First-principles data

HSE06 on r2SCAN geometries gives the Ia-3 phase of In$_2$O$_3$ with niobium incorporated at 3.12% of its indium sites (9.5×10²⁰ dopants per cm³) (ordered array of neutral impurities, 6 nearest-neighbor O, pure host's r2SCAN lattice, local symmetry 2, spin-orbit coupling neglected) (remark: not checked against measurements; another form is close in energy, and other methods may prefer it; one dopant per cell can't show mixed charge states) a number of conduction-band electrons per donor of 2.
DFT-r2SCAN predicts that CdTe (F-43m) with Al on 3.12% of the Cd sites (4.5×10²⁰ cm⁻³) (periodic array of neutral dopants, at the undoped r2SCAN+rVV10 lattice, no spin-orbit coupling) (remark: not checked against measurements) has a number of conduction-band electrons per donor of 1.
TASK on r2SCAN geometries gives anatase TiO$_2$ (I41/amd) with Ta/(Ta+Ti) = 1.56% (4.6×10²⁰ cm⁻³) (periodic dopants in the neutral charge state, lattice vectors of the r2SCAN-relaxed undoped host, spin-orbit effects omitted) (remark: not checked against measurements) a number of conduction-band electrons per donor of 1.
TASK on r2SCAN+rVV10 geometries predicts that γ-polytype InSe (R3m) where Cl occupies 3.12% of the Se sites, dopant density 5.3 × 10²⁰ cm⁻³ (bulk layered host, neutral dopant superlattice, site next to 3 In on the +z side of its layer, pristine r2SCAN+rVV10 lattice constants, without spin-orbit coupling) (remark: not checked against measurements) has a number of conduction-band electrons per donor of 1.
TASK on r2SCAN geometries gives Ta-substituted α-Ga$_2$O$_3$ (R-3c, 1.56% Ta on the Ga site, 6.5×10²⁰ cm⁻³) (neutral dopant array, unrelaxed cell (undoped r2SCAN lattice), site symmetry 1, SOC off) (remark: not checked against measurements; another form is close in energy, and other methods may prefer it; one dopant per cell can't show mixed charge states; dopant states pin the Fermi level, so the carrier count is an estimate) a number of conduction-band electrons per donor of 0.85.
DFT-r2SCAN predicts that Re-substituted InGaZnO$_4$ (R3m, 11.1% of the Zn sublattice, 1.4×10²¹ cm⁻³) (structure with Ga and Zn occupying different layers, periodically repeated neutral dopant, undoped r2SCAN lattice parameters, site symmetry 1, scalar-relativistic) (remark: not checked against measurements; another form is close in energy, and other methods may prefer it; one dopant per cell can't show mixed charge states) has a number of conduction-band electrons per donor of 1.
HSE06 on r2SCAN geometries gives AlP (F-43m) at 6.25% Te occupancy of the P site (1.5×10²¹ Te atoms per cm³) (periodic dopants in the neutral charge state, lattice vectors of the r2SCAN-relaxed undoped host, spin-orbit effects omitted) (remark: not checked against measurements) a number of conduction-band electrons per donor of 1 and a calculated undoped host band gap of 2.284 eV.
DFT-r2SCAN predicts that InAlP$_2$ (P-4m2) with a substitutional Si concentration of 3.4×10²⁰/cm³ (3.12% of In lattice sites) (ordered alloy, periodically repeated neutral dopants, lattice constants fixed at the undoped r2SCAN values, no SOC) (remark: not checked against measurements) has a number of conduction-band electrons per donor of 1.